DFT results

| formula | case | method | remark | result |
|---|---|---|---|---|
| La substituted at the W position in non-crystalline WN | site average | PBEsol on r2SCAN geometries | not checked against measurements; a learned potential made the glass; only 1 site gave a value; sites were chosen for an easy hop of the host's atom | binding energy to a neighboring W vacancy (positive = attractive) 0.55 eV |
| Ir on W's site in amorphous W39Si23N38 | mean over sites | PBEsol on r2SCAN geometries | not checked against measurements; a learned potential made the glass; only 2 sites gave a value; sites were chosen for an easy hop of the host's atom | binding energy to a neighboring W vacancy (positive = attractive) -0.13 eV; Q − Q_self for the vacancy hop, with W as the self-diffusing atom (barrier difference less binding) 0.10 eV |
| Ti substituted at the W position in non-crystalline W50Si20N30 | site average | RPBE on r2SCAN geometries | not checked against measurements; a learned potential made the glass; some hops don't start from their lowest state; sites were chosen for an easy hop of the host's atom | binding energy to a neighboring W vacancy (positive = attractive) 0.23 eV; Q − Q_self for the vacancy hop, with W as the self-diffusing atom (barrier difference less binding) -0.68 eV |
| Pd substituted at the W position in non-crystalline Ni55W45 | site average | RPBE on r2SCAN geometries | not checked against measurements; a learned potential made the glass; only 1 site gave a value; sites were chosen for an easy hop of the host's atom | binding energy to a neighboring W vacancy (positive = attractive) 0.17 eV; ΔE‡ for the hop into a neighboring W vacancy 0.37 eV |